Al3As2Sb (space group P63mc) | TASK | calculated bandgap energy 1.84 eV
SnSiGe2 (space group P3m1), +1.5% uniaxial strain along [1-100] | r2SCAN meta-GGA | strain energy E_s 1.944 meV per atom | σ_uniaxial (tensile > 0) 1.651 GPa